DFT results

Compound, Space group, Case, Method, Remark, Result
SrCdTl2, P4/mmm, -, DFT-PBEsol, -, density 9.03 g/cm³; states at Fermi level 0.63 per eV per atom
Mn3SeS2, Imm2, -, r2SCAN+rVV10, -, "holes' distance to the next band at their edge 0.15 eV; electrons' least distance to the next band, among the states near their edge 0.00 eV; holes' least distance to the next band, among the states near their edge 0.08 eV"
PN2H, Cc, -, DD-RSH-CAM, -, calculated excess of the least direct gap over the band gap by DD-RSH-CAM 0.52 eV
Mg2SbN, P63/mmc, -, r2SCAN+rVV10, -, share of sunlight that a flat surface absorbs 41 %; plasmonic quality −ε1/ε2 at 633 nm 0.04; reflectance at 633 nm 48 %; transmittance of daylight through a film 10 nm thick 53 %; contrast of the reflectance between polarisations at 633 nm 31 points; ratio of the second-greatest to the greatest of the three principal plasma energies 1
RbNa2Nb3O9, Pmc21, -, r2SCAN+rVV10, -, "largest coupling of a longitudinal thickness vibration 48.5 %; largest longitudinal piezoelectric strain coefficient 138.3 pC/N; largest longitudinal piezoelectric stress coefficient 6.17 C/m²; largest transverse coefficient e31,f of a clamped film 9.65 C/m²; largest longitudinal piezoelectric voltage coefficient 112.3 mV m/N; largest harvesting figure e31,f²/ε 101.5 GPa"
PbTiS2, R-3m, -, DFT-PBEsol, -, phonon-limited resistivity at 300 K along the best direction 24.52 μΩ cm; ratio of the highest to the lowest resistivity by direction 1.62; phonon-limited resistivity at 77 K by Ziman's formula 4.87 μΩ cm; rise of the phonon-limited resistivity with temperature at 300 K 0.36 % per K; Drude lifetime of the electrons at 300 K 6.8 fs; plasma energy in PBEsol 5.05 eV
Ba4AgPbP, I212121, temperature: 300, "Boltzmann equation in PET-MAD, on a structure that the potential relaxed and DFT didn't", -, share of the lattice thermal conductivity that is tunnelling between modes at 300 K by the Boltzmann equation in a learned potential 43 %; share of the heat-carrying phonons' scattering that is by four-phonon collisions at 300 K by the Boltzmann equation in a learned potential 17 %; free path beyond which half of the heat is carried at 300 K by the Boltzmann equation in a learned potential 2.8 nm
strontium thorate (SrThO3), R3c, -, DFT-r2SCAN, with a line 94% as strong at 196 cm⁻¹, strongest Raman line between 120 and 400 cm⁻¹ 355 cm⁻¹
cesium strontium fluoride (CsSrF3), Pm-3m, -, DFT-r2SCAN, -, "electronic permittivity 2.16; lowest optical vibration at Γ 42 cm⁻¹; highest vibration at Γ, with the longitudinal shift 417 cm⁻¹"
BaPd2S4, P21/m, -, DFT-HSE06, -, calculated least direct gap 1.95 eV
LiSr2PdH5, Pmmm, -, DFT-r2SCAN, -, magnetic moment 0.0 μB/atom
Ca2NiHg, Cmcm, -, DFT-r2SCAN, the magnetic order is undecided, largest atomic moment 0.29 μB; magnetisation 0.00 T; size of the spin polarisation at Fermi level 0.0 %; lead of parallel spins over the best other order -0.7 meV per magnetic atom
PbCl2-type barium bromochloride, Pnma, -, r2SCAN+D3, -, formation energy -2.8 eV/atom
chalcopyrite-type zinc tin phosphide, -, "temperature: 300, doping: 18", scattering in proportion to the density of states in r2SCAN with spin-orbit coupling, -, "Seebeck coefficient with 10¹⁸ electrons per cm³ at 300 K, with scattering in proportion to the density of states -159 μV/K; Seebeck coefficient with 10¹⁸ holes per cm³ at 300 K, with scattering in proportion to the density of states 421 μV/K"
YNi2Be2, I4/mmm, -, r2SCAN+rVV10, -, density 5.71 g/cm³; cohesive energy 4.71 eV/atom; states at Fermi level 0.428 per eV per atom
BaZn2Sn2, P4/nmm, -, DFT-r2SCAN, -, phonon-limited resistivity at 300 K along the best direction in r2SCAN 15.50 μΩ cm; ratio of the highest to the lowest resistivity by direction in r2SCAN 7.35; phonon-limited resistivity at 77 K by Ziman's formula in r2SCAN 4.59 μΩ cm; rise of the phonon-limited resistivity with temperature at 300 K in r2SCAN 0.344 % per K; Drude lifetime of the electrons at 300 K in r2SCAN 10.2 fs; plasma energy in r2SCAN 4.69 eV
Y2Ti3MoO12, P-1, -, DFT-r2SCAN, -, static dielectric constant 22
BaGaSbO, P63mc, -, DFT-r2SCAN, -, mean mass of the heavier carrier 0.49 mₑ
gallium(III) bromide (GaBr3), P63/mmc, -, r2SCAN+D4, -, "holes' least distance to the next band, among the states near their edge 0.00 eV; hole mass in the lightest direction 0.55 mₑ; hole mass in the heaviest direction 2.24 mₑ; holes' distance to the next band at their edge 0.48 eV; limited density-of-states mass of the electrons 2.09 mₑ"
Hg2GeSe, P-3m1, -, r2SCAN+rVV10, -, volume 25 Å³/atom
InAlTe3, Cc, -, DFT-HSE06, -, calculated band gap 1.6 eV
NaBaHI, P4/nmm, -, r2SCAN+rVV10, -, formation energy -1.0 eV/atom
Ni2CdIn8, Cmmm, -, DFT-r2SCAN, -, formation energy -0.1 eV/atom
ordered GaSe0.5S0.5, P3m1, -, DFT-HSE06, -, calculated least direct gap 2.06 eV